Calculated properties

| crystal | system | method | remark | result |
|---|---|---|---|---|
| CH<sub>2</sub>C(O)CHNC on the (111) surface of copper | - | RPBE//rev-vdW-DF2 | the same calculation in rev-vdW-DF2 missed its lab check | formation energy (against CH4(g), NH3(g), H2O(g) and H2(g)) 9.20 eV |
| CH<sub>3</sub>C(C)C(CH)CH<sub>3</sub> on the (10-11) surface of ruthenium | - | optB88-vdW//rev-vdW-DF2 | the same calculation in rev-vdW-DF2 missed its lab check | formation energy (against CH4(g) and H2(g)) 3.63 eV |
| PF2O adsorbed on Mo(110) | - | RPBE//rev-vdW-DF2 | the same calculation in rev-vdW-DF2 missed its lab check | formation energy (against H2O(g), PH3(g), HF(g) and H2(g)) -2.52 eV |
| Ti(C2H4)F3 adsorbed on Al-terminated γ-TiAl(110) | - | r2SCAN+rVV10//rev-vdW-DF2 | the same calculation in rev-vdW-DF2 missed its lab check; the slab's lower magnetic state isn't used | formation energy (against Ti(s), CH4(g), HF(g) and H2(g)) -4.87 eV |
| nitrogen substituting for oxygen in amorphous indium zinc oxide with In:Zn = 1:2 | O site whose first shell was Zn (1.92, 1.99, 2.08 Å) and In (2.10 Å), electron chemical potential at the CBM, atomic chemical potentials set by ½N<sub>2</sub> and ½O<sub>2</sub> | r2SCAN | a learned potential made the glass; not checked against measurements, and a related check on crystals missed; one site in one model | formation energy (charge +1) 4.53 eV; formation energy (charge -1) 4.06 eV |
| C2H5 adsorbed on Si-terminated PtSi(011) (axes b < a < c) | - | rev-vdW-DF2 | this method missed its lab check | formation energy (against CH4(g) and H2(g)) 0.05 eV |
| acac adsorbed on Si-terminated CoSi2(111) | acac: acetylacetonate | r2SCAN+rVV10//rev-vdW-DF2 | the same calculation in rev-vdW-DF2 missed its lab check | formation energy (against CH4(g), H2O(g) and H2(g)) 4.81 eV |
| O-site N dopant in a-InGaZnO<sub>4</sub> (3 K/ps quench) | at an O site with original Ga–O bond lengths of 1.89, 1.89 and 1.92 Å, E<sub>F</sub> at the CBM, referenced to ½N<sub>2</sub> and ½O<sub>2</sub> | r2SCAN | a learned potential made the glass; not checked against measurements, and a related check on crystals missed; one site in one model; includes a lasting rearrangement of the glass | formation energy (charge +1) 4.97 eV |
| CH<sub>2</sub>N on the Si-terminated (110) surface of Mo<sub>3</sub>Si | - | rev-vdW-DF2 | this method missed its lab check | formation energy (against CH4(g), NH3(g) and H2(g)) 0.97 eV |
| an O vacancy near the interface of amorphous Al2O3 on amorphous In3GaZn2O8 | 2.3 Å into the amorphous In3GaZn2O8 from interface 1, at a site bonded to 2 Ga + 1 Zn, Fermi level at the VBM of amorphous In3GaZn2O8, against O2 molecules | HISS | one site in one model; includes a wider rearrangement of the stack; not converged with the cell's size; a lower structure may be missing; not checked against measurements | formation energy (charge +2) -2.56 eV |
| NBN on the (211) surface of iridium | - | rev-vdW-DF2 | this method missed its lab check | formation energy (against NH3(g), BH3(g) and H2(g)) -0.79 eV |
| CHCHC adsorbed on Rh(211) | - | rev-vdW-DF2 | this method missed its lab check | formation energy (against CH4(g) and H2(g)) 2.39 eV |